Computed values

orthorhombic NbMoSi (#46) | r²SCAN | mean density of states in a window of roughly ±0.2 eV centred on EF 0.765 states/eV per atom | orientationally averaged unscreened plasma frequency 4.146 eV | ρ × λ (directional average) 11.07 10⁻¹⁶ Ω m²
CsAuMgTe2 (Cmme), -1.5% biaxial strain in the (010) plane | HSE | computed lowest direct band-gap energy E_dir 3.095 eV | E_strain 1.362 meV atom⁻¹ | half-trace of the in-plane stress tensor (compression negative) -0.403 GPa
tetragonal iron disilicide, (001)-plane biaxial strain: -2.4%, cell clamped out of plane | rev-vdW-DF2 (remark: without LO-TO splitting) | highest Γ-point phonon frequency 563 1/cm
tetragonal Al₄NAs₂Sb (#82) | HSEsol+SOC | computed VBM–CBM gap 0.57 eV